Simulation summary

crystal  space group  system  functional  remark  result
hcp iron(10-10) surface  -  film thickness 8.5 Å  GGA-PBE  doubtful  DOS within ~0.2 eV of EF 1.942 states/eV per atom
FePtNi(11-20) surface  No. 156  film thickness 5.3 Å  PET-OMat-S (machine-learned potential)  -  γ_surf 2.2 J/m²
TiCo5  R32  -  PET-OMat-S (machine-learned potential)  -  vt (polycrystal) 2.921 km s⁻¹; elastic-constant Debye temperature TD 432.8 K
Ta2VC3  No. 164  neutral vanadium antisite on the tantalum site, 24-site supercell, all Δμ = 0 relative to the elemental phases  LAK  doubtful: it includes the strain energy of another functional's geometry  E_form 0.2 eV
ordered Mg0.6Zn0.4O(100) surface  No. 12  film thickness 4.3 Å  GGA-PBE  -  electron affinity 4.1 eV
ordered In0.5Ga0.5Sb  No. 160  point defect Pb_Ga (site 1 of 2), 12.5% Pb doping  GGA-PBE  -  unit cell dimension a 4.587 Å; cell parameter along the c axis 44.88 Å; average distance from the dopant site to its 4 nearest neighbors 2.977 Å; change in cell volume per atom 2.451 %
CrGeTe2  No. 58  -  PET-OMat-S (machine-learned potential)  -  mean atomic volume 26 Å³/atom
WMoN  R3m  (11-20) surface, 7.2 Å film  r²SCAN  -  DOS within ~0.2 eV of EF 0.733 states/eV per atom
ordered Na0.75Li0.25F  No. 221  -  PBE+D3  -  mean atomic volume 12 Å³/atom
TiNbB2  No. 38  neutral point defect B_i, supercell size: 28 atoms  LAK  -  DOS within ~0.4 eV of EF 0.318 states/eV per atom
Ti2NbVSi8  No. 21  -  GGA-PBEsol  doubtful: it includes the strain energy of another functional's geometry  ΔH_mix relative to TiVSi4 (F222) and TiNbSi4 (F222) 2.082 meV per atom
B2 MgLa(110) surface  -  film thickness 14.0 Å  MACE-MPA-0 (machine-learned potential)  -  γ_surf 0.7 J/m²